Calculated properties

When the removal of one surface atom as Ni(g) on hydrogen-modified NiSi(010) (initially bare, 14.2 adsorbed H/nm², Pnma indexing with b as the smallest lattice constant) (periodic surface cell, 1.13 nm² in area) is calculated with rev-vdW-DF2//r²SCAN+rVV10 (remark: not checked against measurements; a rebuilt layer, which a real surface needn't reach; an upper bound; the starting surface has a lower form), the ΔE_removal at the most favorable site found, with any ligands drawn from the surface is 5.96 eV. We ran HSE06 on r²SCAN geometries on a Zn atom (bonded to 4 O at 1.87 to 2.10 Å) in amorphous oxide of Ga and Zn in the atomic ratio 1:1 (defect-free quenched configuration #2) (remark: such values missed their lab check; a learned potential made the glass) and found that its ⁶⁷Zn quadrupole coupling C_Q (eQV_zz/h) is -32.2 MHz. When N₂O(ads) on clean W(110) (coverage 0.88 per nm², reacted: split into N2 (on W) and O (on W), 1 N-O bond opened) is calculated with vdW-DF2 (remark: the same calculation in r2SCAN+rVV10 missed its lab check; other products may be lower), the reactive adsorption energy relative to the gas-phase molecule (negative = exothermic) is -5.45 eV. We ran RPBE ΔSCF on r²SCAN+rVV10 geometries on a C atom (bonded to 4 C) of intact adsorbed tBuCOOH on bare Ru(0001) (coverage 0.99 per nm²) (remark: not checked against measurements; the hole is probably overscreened in this small cell; a charge-transfer final state, so the main line may lie higher) and found that its core-level C 1s binding-energy shift (relative to C bonded to 4 C in gaseous tBuCOOH, after adding the adsorbate-free surface's work function) is -0.49 eV. When Mn substituting for one Ir atom in the first layer of the Ir(111) surface is calculated with RPBE on rescaled rev-vdW-DF2 geometries (remark: the same calculation in rev-vdW-DF2 missed its lab check on pure metals), the substitutional incorporation energy of an isolated Mn atom, with the displaced Ir placed in solid Ir is -3.95 eV and the ΔE_seg (this site minus the equivalent site at 4.4 Å depth) is -0.03 eV. We ran r²SCAN+rVV10 on rescaled rev-vdW-DF2 geometries on Hf occupying a single Al vacancy 5.5 Å below the γ-TiAl(110) surface with Al termination (Miller indices in the 4-atom cell setting) (remark: the same calculation in rev-vdW-DF2 missed its lab check on pure metals; the slab may have a lower magnetic state) and found that its substitutional energy of Hf at the Al site (μ_Hf and μ_Al from the pure solids) is 1.60 eV. When the reaction O-H* + Hf(NMe2)4 → O-Hf(NMe2)3* + HNMe2 (Hf(NMe2)4 = tetrakis(dimethylamido)hafnium) at a full inhibitor layer of iodoethane (bound by EtI → C2H5* + I*; 1.7 per nm²) on amorphous HfO₂ film surface with an areal OH density of 6.7/nm² (1.19 nm² of surface per supercell) is calculated with rev-vdW-DF2//r²SCAN+rVV10 (remark: not checked against measurements; one patch of a glass that a learned potential made; other bonds change too), the transition-state energy relative to the separated reactants is -1.41 eV, the ΔE‡ shift of the TS level by the inhibitor (inhibited − uninhibited, best site on each) is 0.26 eV, the final-state energy with products adsorbed, relative to reactants at infinite separation is -2.07 eV and the ΔEr for non-interacting reactants going to non-interacting products is -1.14 eV. When the gas-phase dissociation InMe2(O2CH)⁻ (rearranged) → InMe(O2CH)⁻ + CH3 is calculated with ωB97M-V//ωB97X-D3(BJ) (remark: not checked against measurements), the E_diss at 0 K is 1.26 eV.